surface-fluorinated monoclinic HfO2(-111) (F coverage: 18.3 atoms/nm²), reaction Hf(SCH3)* + 3 F* → Hf vacancy + HfF3(SCH3)(g) at a top Hf atom (originally bonded to 6 F; already out on the surface, 6.3 Å from its lattice site), 1.31 nm² supercell with the surface rebuilt by HSE06-D3(BJ)//r²SCAN+rVV10 (remark: not checked against measurements; the surface has many rebuilt forms, and lower ones may exist; the surface is metastable, as it has a lower form) -> etch product desorption energy 2.58 eV